MN15 predicts that MgMn5Te6 in P3m1 has a largest spin moment on one atom of 4.551 μB.